First-principles data

L12 CoPt3
functional: DFT-r2SCAN
calculated band gap: 0.0 eV

NaCl-type AmAs
functional: rVV10
calculated band gap: 0.0 eV

MnFeGa (I4mm, No. 107), (110)-oriented surface, 7.3 Å thick film
functional: DFT-HSE06
calculated band gap: 0.0 eV

Mn2IrSi (F-43m, No. 216), (110)-oriented surface, 6.1 Å thick film
functional: HISS
calculated band gap: 0.0 eV

Hf5NbRu4 (P4/mmm, No. 123), (110)-oriented surface, 9.1 Å thick film
functional: optB88-vdW
calculated band gap: 0.0 eV

ZrGeSeTe3 (Cmc21, No. 36), 2D form, thickness 1 layer
functional: HISS+SOC
calculated band gap: 1.7 eV

ordered Ti2In0.5Ga0.5 (C2/m, No. 12), (110)-oriented surface, 11.4 Å thick film
functional: DFT-PBEsol
calculated band gap: 0.0 eV

Co2IrCu3Al3 (Fmm2, No. 42)
functional: DFT-HSE06
calculated band gap: 0.0 eV